DFT results

Compound & Symmetry & Functional & Remark & Bulk modulus [GPa] \\
\hline
rhombohedral Sc₂PbZrO₆ & R3 & HSE06 & - & 154 \\
tetragonal MgLaNiSi₂ & I4̄m2 & MACE-MPA-0 (machine-learned potential) & - & 96 \\
hexagonal ScZrN & P6̄m2 & PET-OMAD-S (machine-learned potential) & - & 118 \\
K2ZnZrS4 & P2/m & LDA & - & 56 \\
RhCu7 & P4/mmm & PET-OMAD-S (machine-learned potential) & - & 164 \\
cubic LiLuPdSn & F4̄3m & MACE-MPA-0 (machine-learned potential) & - & 95 \\
tetragonal EuZn₃In & I4mm & PBEsol & - & 61 \\
rhombohedral Ti₂HfMo₂ & R3̄m & PBEsol & - & 159 \\
orthorhombic ZrAsSe & Immm & PBEsol & - & 105 \\
monoclinic PdTeO₄ & C2/c & PET-OMAD-S (machine-learned potential) & - & 35 \\
orthorhombic Si₄GeSn₃ & Cmm2 & PET-MAD-S 1.6 (machine-learned potential) & - & 62 \\
tetragonal Ti₂ZnIn & P4/mmm & PET-MAD-S 1.6 (machine-learned potential) & - & 100 \\
tetragonal BeGeN₂ & I4̄2d & PET-OMAD-S (machine-learned potential) & - & 196 \\
rhombohedral Cd₄HgS₄Se & R3m & PET-MAD-S 1.6 (machine-learned potential) & - & 57 \\
cubic Ta₅Mo₃ & Im3̄m & MACE-MPA-0 (machine-learned potential) & - & 247 \\
KNbS2 & P-6m2 & MACE-MPA-0+D3(BJ) (machine-learned potential) & - & 91 \\
orthorhombic La₃P₂Te & Immm & MACE-MPA-0 (machine-learned potential) & - & 64 \\
cubic Ba₂Sb & Fm3̄m & PET-OMAD-S (machine-learned potential) & - & 27 \\
rhombohedral Lu₂AsTe & R3m & PBEsol & - & 78 \\
orthorhombic InGaTe₅ & Cmc2₁ & rVV10 & - & 21 \\
monoclinic Li₂ZnSiS₂Se₂ & C2 & PBEsol & - & 46 \\
cubic SrLaAgAl & F4̄3m & HSE06 & - & 41 \\
BaZnAgSnGe & Imm2 & r2SCAN & doubtful: the cell is unstable against strain in DFT & 56 \\
Ta3C2 & P4/mbm & PBEsol & - & 304 \\
trigonal LuZr₃Al₈ & P3m1 & PBEsol & - & 111 \\
tetragonal LaPd₅Al₂ & I4/mmm & PBEsol & - & 140 \\
monoclinic In₃GaP₂Sb₂ & Cm & PET-OMat-S+D3(BJ) (machine-learned potential) & - & 53 \\
trigonal NaGeO₆I & P312 & PBEsol & - & 64 \\
Li2ZnSnTe4 & I-42m & PET-OMat-S (machine-learned potential) & - & 26 \\
tetragonal HfNb₃ & P4/mmm & PBEsol & - & 160 \\
CuIn2AsS2 & I-4m2 & vdW-DF2 & - & 45 \\
cubic Ba₃ZnO & Pm3̄m & SevenNet-0 (machine-learned potential) & - & 39 \\